Simulation summary

Formula	Space group	System	experiment	Functional	Result
PdCuLaSb2	#67	Bi on the Sb site (Bi_Sb) (4-fold site), substituted fraction x = 1/12	-	r²SCAN	ΔE_sub 0.38 eV
Ga2PdRu	#123	-	-	GGA-PBEsol	elastic modulus C13 141.2 GPa; elastic modulus C33 283.1 GPa; elastic modulus C44 66.29 GPa; Poisson's ratio (Voigt–Reuss–Hill average) 0.337; speed of sound (longitudinal, polycrystalline) 5.228 km/s; speed of sound (shear waves, polycrystal) 2.592 km/s
L12 Pt3Ag	Pm-3m	-	a = 3.9 Å (AuCu3 I type (L1_2))	r²SCAN	a 3.967 Å
BiSb3O2S4	Cm	-	-	r²SCAN	mean atomic volume 23.1 Å^3/atom